DFT results

With DFT-PBE, we obtain for eta-Ni₃Ti a net magnetic moment of 0.00 μB per atom.
With diffusion Monte Carlo on cohesion (with LDA's fixed nodes, against r²SCAN+rVV10), we obtain for xenotime-type scandium phosphate a correction by diffusion Monte Carlo to the cohesive energy of -0.09 eV per atom.
Calculations on KFeAs2O7 (P21) with r²SCAN+U yield a density of 3.86 g/cm³ and an energy above competing phases of 19 meV/atom. Experimentally, KFeAs2O7 (P-1) has a density of 3.799 g/cm³ (single crystal, calculated from X-ray cell, X-ray diffraction).
With r²SCAN+rVV10, we obtain for BeK₂Cl₄ (Fd-3m, #227) a volume of 25.9 Å³ per atom.